Formula  Symmetry  Theory  E_form [eV/atom]
Au3 Br1 Cs6 I2  C2/m  r2SCAN+rVV10  -1.02
Ag3 Mg3 Sc2  R3m  r2SCAN meta-GGA  -0.20